Simulation summary

formula  symmetry  method  volume per atom [Å³ per atom]
L12 Co3Pt  -  r2SCAN meta-GGA  12
monoclinic Ag4PdNiY6  C2/m, No. 12  HSE06 hybrid DFT  23